With DFT-r2SCAN, we obtain for a F interstitial (F_{i}) in 4H-silicon carbide [P63mc] (4H polytype, charge +1, Cs symmetry, atom: the defect's F, with 1 C and 1 Si as neighbours) a single-atom (Einstein) wavenumber (stiffest axis, with all other atoms held) of 752 cm-1, a single-atom (Einstein) wavenumber (middle axis, with all other atoms held) of 303 cm-1 and a single-atom (Einstein) wavenumber (softest axis, with all other atoms held) of 159 cm-1.
With DFT-r2SCAN, we obtain for the complex formed by a Cu interstitial and C substituting for O (Cu_{i}–C_{O}) in m-hafnium oxide (charge -1, at a 4-fold site of O, C1 symmetry, atom: the defect's C, with 1 Cu and 4 Hf as neighbours) a single-atom (Einstein) wavenumber (stiffest axis, with all other atoms held) of 827 cm-1, a single-atom (Einstein) wavenumber (middle axis, with all other atoms held) of 727 cm-1 and a single-atom (Einstein) wavenumber (softest axis, with all other atoms held) of 593 cm-1.
With DFT-r2SCAN, we obtain for the complex formed by a single vacancy and substitutional B (V_{Si}–B_{Si}) in diamond cubic silicon (charge +1, C3v symmetry, atom: the defect's B, with 3 Si as neighbours) a single-atom (Einstein) wavenumber (stiffest axis, with all other atoms held) of 624 cm-1, a single-atom (Einstein) wavenumber (middle axis, with all other atoms held) of 624 cm-1 and a single-atom (Einstein) wavenumber (softest axis, with all other atoms held) of 368 cm-1.
Calculations on P substituting for O (P_{O}) in low quartz (silica) (charge 0, C1 symmetry, atom: the defect's P, with 2 Si as neighbours) with RPBE at r²SCAN's lattice yield a single-atom (Einstein) wavenumber (stiffest axis, with all other atoms held) of 439 cm-1.
Calculations on a C interstitial (C_{i}) in beta-silicon nitride [P63/m] (charge -2, C1 symmetry, atom: the defect's C, with 1 N and 3 Si as neighbours) with DFT-r2SCAN yield a single-atom (Einstein) wavenumber (stiffest axis, with all other atoms held) of 935 cm-1, a single-atom (Einstein) wavenumber (middle axis, with all other atoms held) of 893 cm-1 and a single-atom (Einstein) wavenumber (softest axis, with all other atoms held) of 681 cm-1.
With HSE06 at r²SCAN's lattice, we obtain for Si substituting for Al (Si_{Al}) in alpha-alumina (charge +1, C3 symmetry, atom: the defect's Si, with 6 O as neighbours) a single-atom (Einstein) wavenumber (stiffest axis, with all other atoms held) of 533 cm-1.